DFT results

When the (100) tetragonal Cs1 O4 Os1 Rb1 surface (I-4, tetragonal) (film thickness 13.2 Å) is calculated with DFT (r2SCAN), the calculated bandgap energy is 1.32 eV.
We ran HISS on the (10-11) surface of HfCo2P2 (P-3m1) (13.9 Å film) and found that its density of electronic states g(E) within roughly 0.2 eV on either side of the Fermi level is 0.387 states/eV per atom.
We ran DFT-PBEsol on the (100) surface of LaCuNiGe2 (P4/nmm) (6.3 Å film) and found that its E_vac − E_F is 3.90 eV.
When rhombohedral Hf1 Se6 V1 Zr1 (R3, rhombohedral) is calculated with HSE06+D3(BJ) (remark: doubtful: the cells may be in different spin or electronic states, so their differences needn't come from the stated change), the net magnetic moment μ is 0.11 Bohr magnetons per atom.
We ran DFT (LDA) on BaSrCaRuO6 (F-43m) (remark: not the ground state) and found that its density of electronic states g(E) within roughly 0.4 eV on either side of the Fermi level is 0.568 states/eV per atom and its largest on-site spin moment is 0.003 μ_B.
When the (100) tetragonal K2 Na1 O4 Sb1 surface (I-4, tetragonal) (film thickness 12.2 Å) is calculated with HISS+SOC (remark: doubtful: it includes the strain energy of another functional's geometry), the surface formation energy is 0.31 J m-2.
We ran DFT (r2SCAN) on orthorhombic Cu2 Pd10 Re1 Ti3 (Pmmm, orthorhombic) and found that its density of electronic states g(E) within roughly 0.4 eV on either side of the Fermi level is 0.706 states/eV per atom, its spin polarization P close to the Fermi level is 39.50 % and its largest on-site spin moment is 2.554 μ_B.
When hexagonal C1 Ge1 Hf1 Zr1 (P-6m2, hexagonal) is calculated with r2SCAN+SOC, the density of electronic states g(E) within roughly 0.4 eV on either side of the Fermi level is 0.356 states/eV per atom.
When neutral antisite Fe on the Ga sublattice (Fe_Ga) in tetragonal Al1 Fe1 Ga1 (I4mm, tetragonal) (27-atom cell, chemical potentials of the pure elements) is calculated with DFT (r2SCAN) (remark: doubtful: the cell, or its vacuum, may be too small for this result), the defect formation enthalpy ΔH_f is 0.45 eV.
When the (100) orthorhombic As2 Co1 Cr1 surface (Pmn21, orthorhombic) (film thickness 10.4 Å) is calculated with hybrid DFT (HSE06), the calculated bandgap energy is 0.00 eV.
We ran SevenNet-0 (machine-learned potential) on a neutral Au vacancy (V_Au) (10-fold site) in triclinic Au8 Ca3 Sn3 (P-1, triclinic) (28-atom cell, chemical potentials of the pure elements) and found that its defect formation enthalpy ΔH_f is 0.48 eV.
When Sb substituting for Sn in Pt9ZnSn2 (P4/mmm) (1 in 8) is calculated with DFT-PBEsol, the substitution energy is 0.59 eV.
When hexagonal Au1 P1 Sr1 (P63/mmc, hexagonal) is calculated with PET-OMat-S (machine-learned potential), the V/N is 23.6 A^3/atom.
When a La substitutional on Mg (La_Mg) in rhombohedral Cd3 Mg1 O6 Zn2 (R3, rhombohedral) (1-in-4 replacement) is calculated with PBEsol+D3(BJ), the calculated largest spacing between adjacent energy levels near the Fermi level is 0.342 eV and the calculated ε(lowest unoccupied) − ε(highest occupied) is 0.000 eV.
We ran DFT (r2SCAN) on a Se substitutional on S (Se_S) in hexagonal S1 Te1 Y2 (P63/mmc, hexagonal) (1-in-8 replacement) and found that its substitution energy is 0.56 eV.
We ran hybrid DFT (HSE06) on the (100) tetragonal Ba1 Ni2 Sb1 Sn1 surface (P4/nmm, tetragonal) (film thickness 6.8 Å) and found that its density of electronic states g(E) within roughly 0.2 eV on either side of the Fermi level is 0.566 states/eV per atom.